* SiO2 on the polar faces of 4H-SiC, Si atom (bonded to 3 O at 1.64 to 1.67 Å and 1 Si at 2.63 Å; 1.3 Å from the defect's centre; 3.6 Å into the amorphous SiO2 from the interface at the C face (000-1) of 4H-SiC) at an O vacancy (charge 0; 2.5 Å into the amorphous SiO2 from the interface at the C face (000-1) of 4H-SiC) in a stack: r2SCAN ΔSCF on HSE06 geometries (remark: atoms' shifts narrowly missed their lab check; one small model of the interface; the frozen core made Si's shifts 12% too large in test molecules) Si 2p binding energy shift with respect to the same atom without the defect -0.90 eV
* model 2 of an amorphous SiO$_2$ film on amorphous InGaZnO$_4$, Si atom (bonded to 4 O at 1.57 to 1.78 Å; 1.9 Å from the defect's centre; 5.1 Å into the amorphous SiO2 from the interface) at an O vacancy (charge +2; 5.7 Å into the amorphous SiO2 from the interface) in a stack: r2SCAN ΔSCF on HSE06 geometries (remark: atoms' shifts narrowly missed their lab check; one small model of the interface; atoms move off their sites; the frozen core made Si's shifts 12% too large in test molecules) Si 2p binding energy shift with respect to the same atom without the defect 2.24 eV
* HfO$_2$/SiO$_2$/Si(001), added Si atom (bonded to 4 O at 1.61 to 1.66 Å; 1.9 Å into the amorphous HfO2 from the SiO2/HfO2 interface nearest the channel's lower face) at Si on Hf's site (charge 0; 1.9 Å into the amorphous HfO2 from the SiO2/HfO2 interface nearest the channel's lower face) in a stack: PBEsol ΔSCF on HSE06 geometries (remark: atoms' shifts narrowly missed their lab check; one small model of the interface; includes a wider rearrangement of the stack; a final state kept from drawing electrons into an empty level; the frozen core made Si's shifts 12% too large in test molecules; includes this model's interface dipole) Si 2p core-level binding-energy shift ΔE$_B$ from the average peak position inside the pristine silicon 3.23 eV, Si 2p initial-state shift with respect to the average binding energy in the interior of the silicon without the defect 1.48 eV, Si 2p XPS shift, screening part (ref. average peak position inside defect-free silicon) 1.75 eV
* SiO$_2$/Si(001) (model 4), Si atom (bonded to 1 F at 1.57 Å and 3 O at 1.62 to 1.64 Å; bonded to the added F; 3.8 Å into the amorphous SiO2 from the interface) at a Si dangling bond (backed by three O) with added F (charge 0; 4.0 Å into the amorphous SiO2 from the interface) in a stack: HSE06 ΔSCF (remark: atoms' shifts narrowly missed their lab check; one small model of the interface; the frozen core made Si's shifts 12% too large in test molecules; includes this model's interface dipole) Si 2p core-level binding-energy shift ΔE$_B$ from the average peak position inside the pristine silicon 4.23 eV